Sr2LaZn [P4mm, tetragonal] by r²SCAN → La–Zn nearest-neighbor distance 3.18 Å, Sr–Zn nearest-neighbor distance 3.44 Å, shortest Sr–Sr bond length 3.92 Å
PdPt9Sb2 [P4/mmm, tetragonal] by r²SCAN → ρλ figure of merit along the worst transport axis 23.7 ×10⁻¹⁶ Ω m²
Au2In2Ga [P2_1/m, monoclinic] by r²SCAN → position of the reflectivity dip 600 nm, minimum reflectance of the dip 69 %
Cm(OH)3 [P6_3/m, hexagonal] by r²SCAN → H NQCC (absolute value) 0.313 MHz, highest nuclear quadrupole resonance frequency of hydrogen 0.236 MHz
YInI6 [C2, monoclinic] by r2SCAN shifted to the HSE06 gap + SOC → index of refraction at 589 nm almost perpendicular to the ab-plane 2.35, index of refraction at 3° to the a-axis for a wavelength of 589 nm 2.48, refractive index nb at 589 nm 2.48
TiIn [P4/mmm, tetragonal] by r²SCAN → average QTAIM charge of Ti 0.87 e, average QTAIM charge of In -0.87 e
V2W3Mo2 [C2/m, monoclinic] by r²SCAN → V–Mo nearest-neighbor distance 2.65 Å, V–W nearest-neighbor distance 2.67 Å, W–Mo nearest-neighbor distance 2.70 Å
Au2GaSb [R3m, rhombohedral] by r²SCAN → Im ε_inter at ħω = 0.5 eV 37, Im ε_inter at ħω = 0.75 eV 45, Im ε_inter at ħω = 1 eV 51, Im ε_inter at ħω = 1.25 eV 54, Im ε_inter at ħω = 1.5 eV 50, Im ε_inter at ħω = 2 eV 23
Sr2Pd(OH)8 [P2_1/c, monoclinic] by r²SCAN → average QTAIM charge of Sr 1.67 e, average QTAIM charge of Pd 1.54 e, average QTAIM charge of O -1.19 e, average QTAIM charge of H 0.58 e
NbPd12Al3 [P4/mmm, tetragonal] by r²SCAN → Pd–Al nearest-neighbor distance 2.67 Å, shortest Pd–Pd bond length 2.74 Å, Nb–Pd nearest-neighbor distance 2.75 Å
C9H13NO4 [P2_1, monoclinic] by r2SCAN+rVV10 → 2p-projected electron count per C site in the occupied bands 2.6, occupied C 2p band centre relative to the VBM -4.99 eV, 1s-projected electron count per H site in the occupied bands 0.6, occupied H 1s band centre relative to the VBM -5.19 eV, 2p-projected electron count per O site in the occupied bands 4.4, occupied O 2p band centre relative to the VBM -4.33 eV
Li4Ag4Al [I4/mmm, tetragonal] by r²SCAN → Drude plasma energy ħΩ_p 6.06 eV, RMS Fermi velocity 8.68 ×10⁵ m/s, ρ·λ 12.3 ×10⁻¹⁶ Ω m², lowest plasma frequency ωp 5.92 eV, max. plasma freq. 6.34 eV, product of resistivity and electron mean free path along the most favourable axis 10.5 ×10⁻¹⁶ Ω m²
Ba3Lu2Zn5O11 [F-43m, cubic] by r2SCAN + SOC → valence-band split-off energy 0.11 eV, valence-band spin splitting 0.00 meV, CB spin splitting 0.00 meV
EuMn(CO3)2 [R-3, rhombohedral] by r2SCAN+U → me* 1.70 m0
C16H20Cl2NiO10 [P-1, triclinic] by r2SCAN+rVV10 → hole effective mass at 3° from the normal to the bc plane 2.0 m0, mh* (2° from b) 14 m0
Fr2MnF5 [P4/mmm, tetragonal] by r2SCAN+U → splitting between the top valence band and the next same-spin band 1.31 eV
BaF3 [P2_1/m, monoclinic] by r²SCAN → average QTAIM charge of Ba 1.75 e, average QTAIM charge of F -0.58 e
K3YAc2Te6 [C2/m, monoclinic] by r2SCAN+rVV10 → 3p-projected electron count per K site in the occupied bands 6.0, occupied K 3p band centre relative to the VBM -13.41 eV, 4d-projected electron count per Y site in the occupied bands 1.7, 6d-projected electron count per Ac site in the occupied bands 1.9, 5f-projected electron count per Ac site in the occupied bands 0.4, occupied Ac 5f band centre relative to the VBM -1.92 eV
LuNi4As2 [P4_2/mnm, tetragonal] by r²SCAN → Im ε_inter at ħω = 3 eV 9.8, Im ε_inter at ħω = 5 eV 8.5
Y5Al4 [P2_1/c, monoclinic] by r²SCAN → mean atomic volume 27 Å3/atom
AuSCl5 [P2_1/c, monoclinic] by r2SCAN+rVV10 → average QTAIM atomic volume of Au 21.3 Å3, average QTAIM atomic volume of S 16.6 Å3, average QTAIM atomic volume of Cl 28.8 Å3
Cu2SeF [C2/m, monoclinic] by HSE → calculated band gap 0.0 eV
Co2ZnGa5 [P4_2/m, tetragonal] by r²SCAN → magnetic moment on the cobalt atom 0.45 μ_B
CuInGa [P4_2/mmc, tetragonal] by r²SCAN → formation energy per atom 0.0 eV atom⁻¹
Na4AuSn [Fmmm, orthorhombic] by r²SCAN → formation energy per atom -0.3 eV atom⁻¹
LiBi3S5 [C2/m, monoclinic] by r2SCAN shifted to the HSE06 gap → calculated absorption onset relative to the band gap 0.15 eV, direct absorption onset at α = 10 μm⁻¹ 2.42 eV, direct-transition absorption coefficient α(589 nm) 2.7 per μm, theoretical maximum power conversion efficiency of a 0.5 μm thick solar cell from direct absorption 23.6 %
Pt13Zn3 [Amm2] by r²SCAN → DOS at EF with SOC 0.90 per eV per atom, E_coh with spin-orbit coupling 4.70 eV atom⁻¹
NiTi3S6 [P-31c, trigonal] by r2SCAN + SOC → μ_orb of Ni (spins ∥ c) 0.062 μ_B, Ni orbital magnetic moment (spin quantization axis along [1 −1 0]) 0.057 μ_B
Ca6Au5Sn [Immm, orthorhombic] by r²SCAN → unscreened free-carrier plasma energy ħω_p 4.63 eV, minimum unscreened ħω_p over polarizations 4.37 eV, ħω of the lowest plasmon 10.79 eV, plasmonic quality factor −ε1/ε2 at 633 nm 1.8, percentage of solar radiation absorbed by an opaque slab 32 %, luminous transmittance T_lum for a 10 nm thin film 60 %
BaEuMnS3 [Cmcm] by r2SCAN+rVV10 → zz component of the Ba electric-field-gradient tensor in its principal axis system -3.05 ×10²¹ V/m², barium electric field gradient (EFG) asymmetry parameter 0.89, Ba NQCC (absolute value) 17.4 MHz, highest nuclear quadrupole resonance frequency of barium 9.77 MHz, zz component of the Eu electric-field-gradient tensor in its principal axis system 2.89 ×10²¹ V/m², europium electric field gradient (EFG) asymmetry parameter 0.21
La2Cu4Ge3Si [P-4m2, tetragonal] by r²SCAN → 4s-projected electron count per Ge site in the occupied bands 1.4, barycentre of the filled part of the Ge 4s band referenced to the Fermi energy -8.68 eV, 4p-projected electron count per Ge site in the occupied bands 3.2, barycentre of the filled part of the Ge 4p band referenced to the Fermi energy -2.96 eV, 3p-projected electron count per Si site in the occupied bands 2.9, barycentre of the filled part of the Si 3p band referenced to the Fermi energy -3.31 eV
FeU2Se5 [C2/c, monoclinic] by r²SCAN → Fe–Se nearest-neighbor distance 2.60 Å, U–Se nearest-neighbor distance 2.79 Å